BeB2CN4 (Pmn21), temperature: 900 by HSE => κL along c at 900 K (HSE06, phonon BTE) 115.49 W m-1 K-1